crystal; theory; remark; result
the reaction CH2NH* → CHNH* + H* on Mo(110); r2SCAN+rVV10//rev-vdW-DF2; the same calculation in rev-vdW-DF2 missed its lab check; "activation barrier from the adsorbed reactant 0.37 eV; energy of the transition state relative to the gas-phase reactant -2.55 eV"
*CH₃OH → *CH₂OH + *H over Ru(101̄5); r2SCAN+rVV10//rev-vdW-DF2; the same calculation in rev-vdW-DF2 missed its lab check; "activation barrier from the adsorbed reactant 0.39 eV; energy of the transition state relative to the gas-phase reactant -0.81 eV"
the reaction Al(CH2CHCH2)Cl* → AlCl* + CH2CHCH2* on Al/Rh-terminated RhAl(110); rev-vdW-DF2; this method missed its lab check; activation barrier from the adsorbed reactant 0.22 eV
the reaction CpH* → (Cp)* + H* on Al-terminated RuAl(100); optB88-vdW//rev-vdW-DF2; the same calculation in rev-vdW-DF2 missed its lab check; "activation barrier from the adsorbed reactant 0.78 eV; energy of the transition state relative to the gas-phase reactant -0.79 eV"
reaction Rh(cyclo[CCH2CH2CHCHCH2CH2CH])(EtCp)* → Rh(EtCp)* + cyclo[CCH2CH2CHCHCH2CH2CH]* on Rh(211); rev-vdW-DF2; "this method missed its lab check; the saddle is mainly another motion than the bond's breaking"; activation barrier from the adsorbed reactant 0.41 eV
*CH₂C(CH₂)O → *CH₂C(CH)O + *H over Cu(111); optB88-vdW//rev-vdW-DF2; the same calculation in rev-vdW-DF2 missed its lab check; activation barrier from the adsorbed reactant 1.76 eV
H atom transfer from adsorbed SiH₂Cl₂ to the Si-terminated Mo₃Si(110) surface, leaving SiHCl₂*; RPBE//rev-vdW-DF2; the top lies below the separated reactants or products; "activation barrier from the adsorbed reactant 0.14 eV; energy of the transition state relative to the gas-phase reactant -0.62 eV"
reaction (Cp)* → CHCHCHCHCH* on Si-terminated hexagonal MoSi2(10-11); RPBE//rev-vdW-DF2; -; activation barrier from the adsorbed reactant 1.35 eV